First-principles data

trigonal Cs$_2$O$_7$Pb$_2$Si$_2$ [P$\bar{3}$m1] by r2SCAN -> distance to the next valence band 0.00 eV
tetragonal Ag$_4$Cu$_3$ [I4/mmm] by r2SCAN -> plasma frequency 8.22 eV, rms Fermi velocity 11.9 ×10⁵ m/s, resistivity times mean free path 8.93 ×10⁻¹⁶ Ω m², lowest plasma frequency 8.20 eV, highest plasma frequency 8.27 eV, resistivity times mean free path along best axis 8.69 ×10⁻¹⁶ Ω m²